Q: What does HSE give for the (V_Si–Al_Si) defect complex in diamond cubic silicon (Fd-3m, No. 227) (charge -2, spin 1/2, about C2h symmetry, nucleus: Si with 3 Si at 2.35 to 2.41 Å and 1 Al at 2.74 Å, with the most spin, mean of 4 alike) (remark: the isotropic part lacks core polarization)?
A: The eigenvalue of A(²⁹Si) closest to zero is -138 MHz, the ²⁹Si hyperfine parameter A2 (principal values ordered by magnitude) is -140 MHz and the ²⁹Si A-tensor eigenvalue of greatest magnitude is -187 MHz.